At the HSEsol level, SrPt₂CuSi₂ (10-10) (P-3m1) (3.6 Å film) shows a density of states within about 0.2 eV of the Fermi energy of 0.457 states/eV per atom.
At the HSE03 level, KLi₂AsBr₆ (10-10) (R-3) (7.7 Å film) shows a conduction band minimum below the vacuum level of 4.85 eV.
At the DFT (r2SCAN) level, ordered InP₀.₇₅Sb₀.₂₅ (11-20) (R3m) (8.5 Å film) shows a conduction band minimum below the vacuum level of 3.84 eV.
At the HSE06+D3 level, Sb₄P₂TeS₃ (Cm) shows a cell volume per atom of 24.8 Å3/atom.